MoWN4 (space group P-6m2, #187), (2+2) SL
functional: PBEsol+DMFT
largest lasting moment of a d shell in the paramagnet: 0.071 μB
largest instantaneous moment of a d shell: 1.660 μB